Fe13Ge2 [P-1] / DFT-r2SCAN / width of the energy window where the principal components of Re ε differ in sign: 0.00 eV / CIELAB chroma: 4 / lightness in CIE L*a*b* colour space: 78.3 / a* (+ red, − green): 1 / CIELAB b*: 3 / minimum ħω_p over polarizations: 3.97 eV
cubic copper vanadium telluride (Cu3VTe4) [#215] / AMSET without the carriers' screening of phonons (r²SCAN's bands fitted to HSE06's, with spin-orbit coupling) / p-type carrier mobility at 600 K computed with AMSET: 124 cm² V⁻¹ s⁻¹ / maximum p-type power factor at 600 K from AMSET: 36.4 μW/(cm K²) / AMSET-predicted Seebeck coefficient α at n_h = 10¹⁹ cm⁻³ and T = 600 K: 381 uV/K / p-type zT_max at 600 K for an assumed κ_lat: 1.19 / AMSET-calculated p-type mobility at 600 K along the axis with the second-highest mobility: 124 cm² V⁻¹ s⁻¹ / 1/τ_POP (holes, pure crystal, 600 K): 23.5 per ps
chalcopyrite copper aluminium diselenide / an optimally tuned hybrid (PBE-based) / tuned fraction of short-range exact exchange: 27.3 % / spread Ω of the Wannier function used in the optimal tuning: 3.36 Å²
In3VO6 [R-3] / r²SCAN+U / V/N: 12.4 Å³ per atom
monoclinic tin(IV) sulfide (SnS2) [#14] / r²SCAN+rVV10 / ρ_calc: 3.41 g/cm³ / decomposition energy ΔE_d (compound minus competing phases): 129 meV atom⁻¹ / cohesive energy of the solid: 3.60 eV per atom; vs expt.: SnS2 (P-3m1): density = 4.5 g/cm³ (288 to 298 K), cohesive energy = 3.49 eV per atom (heats of formation)
ThBiSb [P4/nmm] / DFT-r2SCAN / second-highest principal plasma energy divided by the highest: 1 / total solar absorptance of a smooth, flat surface: 46 % / plasmonic figure of merit −ε′/ε″ at 1550 nm: 0.72 / reflectivity R(λ = 1550 nm): 70 % / polarization contrast in reflectance at 1550 nm: 31 points
rhombohedral InY3Se6 [#146] / r²SCAN's bands fitted to HSE06's (with spin-orbit coupling) / input bandgap (HSE06+SOC): 1.97 eV
(130) orthorhombic YBaLiTe3 surface [#63] / DFT-r2SCAN / specific surface energy: 0.37 J/m²
cubic CdBa [#221], spin-orbit: if heavy / phonons alone in r²SCAN, at 300 K / intrinsic (phonon-limited) resistivity ρ_e-ph at T = 300 K (r²SCAN plus SOC correction, if any): 26.56 uOhm cm / electronic mean free path ℓ at T = 300 K from r²SCAN, with any spin–orbit coupling correction included: 6.3 nm
CdIn2S4 [Fd-3m], temperature: 300 / DFT-HSE06 / c-axis κ_l at T = 300 K obtained by solving the BTE at the HSE06 level: 5.80 W/m-K
X2-scandium monosilicate [#15] / PBE0 / V/N: 11.7 Å³ per atom
trigonal Tm2O2CN2 [#164] / DFT-r2SCAN (remark: 4f levels left out) / calculated band-gap energy: 4.44 eV
tetragonal lanthanum orthoarsenate (LaAsO4) [#88] / r²SCANh (remark: without LO-TO splitting) / highest-frequency Γ mode without LO–TO splitting: 850 cm-1
hexagonal pentatitanium trisilicide (Ti5Si3) [#193] / time-dependent r²SCAN / position of the main maximum of −Im(1/ε) in TD-DFT: 18.7 eV
Ba2Sr3Pd [Cmcm], (010) surface / DFT-PBEsol / specific surface energy: 0.35 J/m²
Th2Hg [I4/mcm], (001) surface / r²SCAN+rVV10 / specific surface energy: 1.28 J/m²